Compound; Symmetry; Functional; Remark; ΔE_mix vs. Immm Cu4Zn3 and Immm Cu4Li3 [meV per atom]
Cu8Li3Zn3; C2/m; SG4; doubtful: it includes the strain energy of another functional's geometry; -40.75